Simulation summary

We ran r2SCAN on the Nb-Ti-Al compound NbTiAl [Imma, No. 74] (cell parameters taken from NbVAl) and found that its mean distance to the nearest neighbour is 2.652 Å and its mean distance from the Ti site to its 6 nearest neighbours is 2.527 Å.
When TaMoN2 (tantalum molybdenum nitride) [Cmc21, No. 36] (cell parameters taken from TaNbN2) is calculated with PBEsol, the mean distance to the nearest neighbour is 2.194 Å and the mean distance from the Mo site to its 6 nearest neighbours is 2.222 Å.
When ordered Mg0.5Zn0.5Se [P3m1, No. 156] (-3% axial strain along [0001] at fixed cross-section) is calculated with r2SCAN, the mean distance to the nearest neighbour is 2.460 Å, the shortest distance from Zn to its first shell of neighbours is 2.429 Å and the longest distance from Zn to its first shell of neighbours is 2.477 Å.
When KLiPdCl6 (potassium lithium palladium chloride) [P312, No. 149] (-2.4% equibiaxial strain in (11-20), other strain components zero) is calculated with r2SCAN, the mean distance to the nearest neighbour is 2.424 Å, the shortest distance from Cl to its first shell of neighbours is 2.327 Å and the longest distance from Cl to its first shell of neighbours is 2.507 Å.